First-principles data

Sn3GeSi2 (space group Cm), (010) slab, 6.4 Å film, hydrogen-capped by PBEsol => electron affinity 3.42 eV
Ba2CdAsBi (space group Cmc21), (100) slab, 7.1 Å film by PBEsol+D3(BJ) => electron affinity 3.28 eV
In2Ga3P2Sb3 (space group Cm), (010) slab, 4.2 Å film by HSE06 => electron affinity 3.45 eV
Zn5Se2Te3 (space group Imm2), (100) slab, 8.3 Å film by HSE12+SOC => electron affinity 3.13 eV
Cd4ZnSeTe4 (space group R3m), (11-20) slab, 8.9 Å film by PBEsol => electron affinity 3.95 eV
PtTeSe4, two-dimensional structure by r2SCAN => electron affinity 4.56 eV
BaMg2S3 (space group Immm), (010) surface, 5.2 Å film by r2SCAN => electron affinity 2.28 eV
KRhSe2 (space group R3m), (11-20) slab, 7.7 Å film by r²SCAN+D3(BJ) => electron affinity 3.23 eV
YScN2 (space group C2/m), (010) surface, 5.0 Å film by r2SCAN => electron affinity 2.79 eV
SnZnSeTe, neutral Zn vacancy in a sheet, 36-atom cell by HISS (remark: doubtful) => electron affinity 6.19 eV
cadmium diarsenide (space group P41212), (001) slab, 15.4 Å film by LDA => electron affinity 3.85 eV
ThTlTe2Br (space group P21/m), (010) slab, 8.9 Å film by r²SCAN+SOC => electron affinity 3.77 eV
Mo5Se8Te2 (space group Cm), two-dimensional structure, 1 layer by rVV10 => electron affinity 4.00 eV
BaZnO2 (space group Pna21), (010) surface, 11.0 Å film by HSE12 => electron affinity 1.01 eV
Cs2GeSeTe (space group P21/m), (010) slab, 4.4 Å film by HSE06 => electron affinity 1.53 eV
In3Ga2As4Sb (space group R3m), (11-20) slab, 4.2 Å film by r2SCAN => electron affinity 3.63 eV
cotunnite-type manganese(II) fluoride, (010) slab, 10.5 Å film by r2SCAN (remark: not the ground state) => electron affinity 3.33 eV
CsScS2 (space group R3m), (11-20) surface, 13.4 Å film by MGGAC => electron affinity 1.57 eV
Rh2MoO6 (space group P42/mnm), (001) surface, 18.0 Å film by HSE06 (remark: doubtful) => electron affinity 3.68 eV
Mg2Zn3S4Te (space group R3m), (11-20) slab, 7.9 Å film by N12 => electron affinity 3.15 eV
Ag2GaBO4 (space group I-4), (100) slab, 4.8 Å film by HSE03 => electron affinity 3.33 eV
IrAsTe (space group P213), (001) slab, 6.2 Å film by HSE06 => electron affinity 4.30 eV
ScSe2, scandium-site titanium in a sheet, 1 in 12 by r²SCAN+D3(BJ) => electron affinity 5.06 eV
Tl2MnSiSe4 (space group I-42m), (100) surface, 4.0 Å film by HSE06 (remark: not the ground state) => electron affinity 4.69 eV